First-principles data

Calculations on Ba₁₆AcCu₇TaTe₇O₄₈ (P4/m, No. 83) with r2SCAN+U yield a volume of 14.1 Å³/atom.

With r2SCAN+rVV10, we obtain for Sr₄PdSe₃ (R3̄m, No. 166) a formation energy of -1.86 eV/atom.

With HSE06 with spin-orbit coupling, we obtain for zinc-blende boron phosphide (F4̄3m, No. 216) a calculated band gap of 1.94 eV. In experiments on BP (F-43m), the band gap is 2.1 eV (zincblende, 300 K).

Calculations on a neutral missing oxygen atom in HfVO₃ (R3̄, No. 148) with r2SCAN+U yield a change of the net moment by a vacancy of 0.00 μB.

With DFT (r2SCAN), we obtain for a neutral Be vacancy in K4Be3O5 (C2/c) (Be-rich) a formation energy of 7.46 eV.

With DFT (r2SCAN), we obtain for Li7CuCo8C32O32 (P-43m) a magnetic moment of 0.00 μB/atom.

With hybrid DFT (HSE06), we obtain for Sr₅LaV₂O₇N₃ (P2₁, No. 4) a calculated least direct gap of 3.33 eV.

With DFT (r2SCAN), we obtain for Hf₁₀TlGa₃C₆Bi (P3m1, No. 156) a volume of 16.7 Å³/atom.